r2SCAN, static, by perturbation theory gives Pb2ZrTiO6 (Amm2) a static SHG coefficient d for parallel polarizations in the optimal direction of 13.83 pm/V and a powder d$_{eff}$ in the static limit of 8.01 pm/V.

r2SCAN+U predicts that ZnNi2SeO6 (R-3) has a modulus of elasticity in shear of 60 GPa.

r2SCAN predicts that orthorhombic CaNbO$_2$F (#57) has a mean atomic volume of 12.7 A^3/atom.

strained cells' levels (r2SCAN, without spin-orbit coupling) predicts that monoclinic BiSbTe$_2$Se$_2$ (#8) (temperature: 600, bands: hse06, carriers: electrons, doping: 19) has a conduction-band deformation potential of 2.3 eV.

r2SCAN gives cubic TiNb$_2$Mo (#216) a total magnetic moment per atom of 0.00 Bohr magnetons per atom.

Boltzmann equation in r2SCAN+U predicts that wulfenite (PbMoO$_4$) (#88) (temperature: 300) has an orientation-averaged phonon thermal conductivity at T = 300 K from r²SCAN+U Boltzmann transport calculations of 1.33 W/(m K), a κ$_{lat}$ along the lowest-conductivity axis (T = 300 K, BTE, r²SCAN+U) of 1.19 W/(m K), a lattice thermal conductivity anisotropy κ$_{max}$/κ$_{min}$ at 300 K (r2SCAN+U, BTE) of 1.18, a mean fractional linewidth ⟨Γ/ω⟩ at T = 300 K from the r2SCAN+U phonon Boltzmann equation of 4.62 % and a coherence fraction κ$_C$/κ$_L$ at 300 K (r2SCAN+U, BTE) of 24.96 %. Experimentally, it has a thermal conductivity of 1.5 W/(m K) (same along a and c).

r2SCAN predicts that La3Au3BiSb3 (R3m) has a r2SCAN BTE mean free path Λ$_{50}$ at 50% thermal conductivity accumulation at 300 K of 14.9 nm and a 4-phonon to total scattering rate ratio for heat-carrying modes (phonon BTE, r2SCAN, 300 K) of 12.7 %.

r2SCAN+rVV10 gives monoclinic Ge$_5$P$_{12}$Se$_5$ (#6) a density ρ of 3.86 g/cm³ and a cohesive energy of 3.55 eV per atom.

r2SCAN+rVV10 gives a (110)-oriented monoclinic ZnIn$_2$GeN$_4$ surface (#7) (remark: may be polar) an E$_{surf}$ of 1.77 J/m².

r2SCAN predicts that Ti5Re8Cu (P4/mmm) has an incompressibility of 252 GPa.

r2SCAN gives ZnAu2O4 (C2/m) a density ρ of 10.03 g/cm³, a formation energy ΔE$_{cp}$ relative to the most competing phases of -38 meV atom⁻¹ and a cohesive energy of 3.42 eV per atom.

r2SCAN gives hexagonal LiAgV$_2$Te$_3$ (#186) a formation energy of -0.58 eV per atom.

r2SCAN gives CuAu-ordered InGaP$_2$ (#115) (temperature: 300) a maximum directional lattice thermal conductivity at 300 K from the Boltzmann transport equation with r2SCAN of 62.71 W/(m K), a κ$_L$ (avg., isotopically pure, 300 K, r2SCAN-BTE) of 61.36 W/(m K), a 4-phonon to total scattering rate ratio for heat-carrying modes (phonon BTE, r2SCAN, 300 K) of 24.8 %, a r2SCAN BTE mean free path Λ$_{50}$ at 50% thermal conductivity accumulation at 300 K of 484.8 nm, a r2SCAN-BTE κ$_l$ ∥ a at 300 K of 62.71 W/(m K) and a lattice thermal conductivity along the b axis at 300 K (BTE, r2SCAN) of 62.71 W/(m K).

optB86b-vdW predicts that orthorhombic LiThSb$_2$ (#57) has a mean atomic volume of 25.6 A^3/atom.

r2SCAN predicts that wolframite-type InNbO$_4$ has a modulus of elasticity in shear of 68 GPa and an E-modulus of 181 GPa.

HSE06 gives Ag3CuZnBeSi2Se7S (P1) a computed direct band gap of 2.36 eV.

r2SCAN+rVV10 gives orthorhombic MgIn$_3$ON$_3$ (#26) a density ρ of 6.04 g/cm³, a formation energy ΔE$_{cp}$ relative to the most competing phases of 124 meV atom⁻¹ and a cohesive energy of 4.12 eV per atom.

r2SCAN gives trigonal CuNb$_2$BSe$_2$ (#156) (spin-orbit: if heavy) an ω$_{ln}$ of 21.3 meV and a λ$_{ep}$⟨(ħω)²⟩ in r²SCAN, including any correction for spin–orbit coupling of 200 meV².

r2SCAN gives tetragonal ZnSe (#136) a total magnetic moment per atom of 0.00 Bohr magnetons per atom.

r2SCAN gives Hf5TaMo4Re2 (Amm2) a density ρ of 13.75 g/cm³, a formation energy ΔE$_{cp}$ relative to the most competing phases of 38 meV atom⁻¹, a cohesive energy of 6.66 eV per atom and a density of states at the Fermi energy of 0.53 per eV per atom.

r2SCAN+rVV10 gives the (021) surface of Ir2GeTe (Pmc21) an E$_{surf}$ of 1.06 J/m².

r2SCAN+rVV10 predicts that orthorhombic Tl$_2$SiTe$_4$ (#62) has a computed bandgap energy of 0.71 eV.

HSE06 gives orthorhombic AgTa$_3$O$_8$ (#72) a mean atomic volume of 11.1 A^3/atom.

r2SCAN+rVV10 gives rhombohedral Ca$_2$ThN$_2$ (#166) a mean atomic volume of 21.0 A^3/atom.